Simulation summary

r2SCAN predicts that YScN2 in R-3m has an atomic volume of 13.0 Å3/atom.

r2SCAN with HSE06 band edges predicts that F on Se's site in Ag2BeGeSe4 in I-4 (in the growth that favours it most) has a defect formation energy with EF halfway between the VBM and CBM of 1.97 eV.

r2SCAN with HSE06 band edges predicts that an oxygen interstitial in CaMgP2O7 in P-1 has a number of singly occupied orbitals in the +2 charge state of 0.00, a number of singly occupied orbitals in the +1 charge state of 1, a number of singly occupied orbitals in the 0 charge state of 0.00, a number of singly occupied orbitals in the -1 charge state of 1 and a number of singly occupied orbitals in the -2 charge state of 0.00.

HSE06 predicts that the KBrO4(1 0 0) surface in Pnma (top layer O (out of 3 O), then Br, 2 O (out of 3 O), K, O, O, K and 3 O, from the bulk band edges) has an electron affinity (EA) of 4.26 eV.

r2SCAN gives a dilute Sr impurity in Co7NiSi16 in Fm-3m (remark: it replaces Si) a ΔH_soln (at solute saturation) of 5.41 eV and a volume change of 20.1 Å³ per solute atom.

r2SCAN gives the random-alloy phase of Ti0.625Hf0.375O2 in Pbca a mean first-shell distance R for Ti–O pairs of 1.98 Å and a mean first-shell distance R for Hf–O pairs of 2.07 Å.

DD-RSH-CAM gives an oxygen interstitial in Sr2GeO4 in Pna21 (remark: further charges may be stable) an E(2+/0) - E_VBM of 2.08 eV, an E_CBM - E(2+/0) of 5.30 eV, an E(0/2−) - E_VBM of 3.99 eV and an E_CBM - E(0/2−) of 3.39 eV.

r2SCAN predicts that the Zr5GaSn3(10-10) surface in P63/mcm (top layer Sn, then Zr) has a vacuum work function of 4.34 eV.